First-principles data

Within AM05, inverse perovskite Sc3InN is found to have a heat of formation of -1.3 eV/atom. orthorhombic PbHg2ZnTeS3 [Pmm2] was studied in SCAN (remark: doubtful: it includes the strain energy of another functional's geometry), where its heat of formation equals -0.4 eV/atom. Within PBEsol, cubic ScPtSn [F-43m] is found to have a heat of formation of -1.0 eV/atom. Within r2SCAN+rVV10, CuAgN2C2O2 [C2/m] (remark: doubtful: it includes the strain energy of another functional's geometry) is found to have a heat of formation of 0.3 eV/atom. Within WC, tetragonal Rb2NaAuO [P4/mmm] (remark: doubtful: it includes the strain energy of another functional's geometry) is found to have a heat of formation of -0.7 eV/atom. HfTi2GeC4 [P3m1] was studied in PBEsol, where its heat of formation equals 0.0 eV/atom. monoclinic Mg3ZnS3Te [Pm] was studied in PBEsol, where its heat of formation equals -1.1 eV/atom. Within optB88-vdW, tetragonal MnAg2 [P4/nmm] (remark: not the ground state) is found to have a heat of formation of 0.2 eV/atom. LaGa2Al2 [I4/mmm] was studied in PET-MAD-S 1.6 (machine-learned potential), where its heat of formation equals -0.6 eV/atom. monoclinic Hf6Al3CN2 [C2/m] was studied in HSE06, where its heat of formation equals -1.0 eV/atom. Within vdW-DF-cx, rhombohedral Hg2Zn4S5Se [R3m] is found to have a heat of formation of -0.7 eV/atom. Nb6Mn4AgPd [I4/mmm] was studied in BLYP (remark: doubtful: it includes the strain energy of another functional's geometry), where its heat of formation equals 0.0 eV/atom. Within SevenNet-0 (machine-learned potential), orthorhombic Ti3GeO8 [Pmmm] is found to have a heat of formation of -2.7 eV/atom. Within BEEF-vdW, monoclinic InBrI2 [Cm] is found to have a heat of formation of -0.8 eV/atom. tetragonal Sc4Zr [I4/m] was studied in BEEF-vdW, where its heat of formation equals 0.0 eV/atom. Within PET-MAD-S 1.6+D3(BJ) (machine-learned potential), rhombohedral ordered Cd0.6Zn0.4Te [R3m] is found to have a heat of formation of -0.5 eV/atom. Within r²SCAN, tetragonal ordered IrGa0.75Al0.25 [P4/mmm] is found to have a heat of formation of -0.6 eV/atom. Within r²SCAN, tetragonal RbAgC2 [P4/mmm] is found to have a heat of formation of 0.3 eV/atom. trigonal Hf2N [P-3m1] was studied in RPA@r2SCAN, where its heat of formation equals -1.2 eV/atom. Within r²SCAN, tetragonal ordered Ge0.3Si0.7 [I-4m2] is found to have a heat of formation of 0.0 eV/atom. tetragonal Ir4Ni [I4/m] was studied in PET-OMat-S (machine-learned potential), where its heat of formation equals 0.0 eV/atom. Within HSE06, tetragonal CrFe2ScN [P4/mmm] (remark: doubtful) is found to have a heat of formation of -0.1 eV/atom. cubic BaLa2Se4 [Fd-3m] was studied in r2SCAN+D3(BJ) (remark: doubtful: it includes the strain energy of another functional's geometry), where its heat of formation equals -2.3 eV/atom. Within r²SCAN, rhombohedral PbSc2RuO6 [R3] is found to have a heat of formation of -2.4 eV/atom.